Calculated properties

- intermetallic Co2Au10In3Sn (space group Cm): HISS density of electronic states g(E) within roughly 0.4 eV on either side of the Fermi level 0.243 states/eV per atom, spin polarization around the Fermi energy -0.88 %, largest on-site spin moment 1.980 μ_B
- NiMoO4 (space group Cmcm), (110) surface, 9.4 Å film: r2SCAN+rVV10 (remark: doubtful) conduction band minimum below the vacuum level 4.3 eV
- YGaI4 (space group C2/m), sheet, 2 layers: hybrid DFT (HSE06) computed direct gap Eg,dir 2.010 eV, harmonic mean of the directional hole effective masses 0.523 m_e
- intermetallic FeRhPd (space group P4/nmm): DFT-PBEsol transverse acoustic velocity vT in polycrystalline form 2.983 km s⁻¹, θD^el 419.1 K